First-principles data

According to PBE, hexagonal TaSeS (P-6m2, no. 187) (remark: doubtful: it includes the strain energy of another functional's geometry) has a formation energy of -0.90 eV per atom.

At the rSCAN level, rhombohedral Zn3PbMgS5 (R3m, no. 160) (lattice parameters set to MgCdZn3S5 values) shows a computed smallest direct gap of 1.608 eV.

According to EAM (force field), orthorhombic PbMg (Pmma, no. 51) (under biaxial strain of +3% in the (001) plane) (remark: doubtful: it relaxed to a cell whose proportions differ from the given one's by over 8%) has a lowest optical phonon at the zone centre (negative if imaginary) of 36.68 cm⁻¹.

At the PET-OMat-S (machine-learned potential) level, RuCo2NiSi8 (C2/m) (+2% biaxial strain in the (100) plane) shows an energy relative to the unstrained cell of 7.088 meV/atom and a mean in-plane stress, positive in tension of 4.462 GPa.